Computed values

HSE06 ΔSCF on r²SCAN geometries run on amorphous InGaZnO4 of low density (4.75 g/cm³), O atom (neighbours Ga at 1.85 Å (which has 4 O), Ga at 1.88 Å (4 O), In at 2.20 Å (6 O)), defect-free, quenched sample 6 (remark: not checked against measurements; a learned potential made the glass) finished: O 1s XPS binding energy shift vs. the mean over O atoms in the defect-free film = -0.09 eV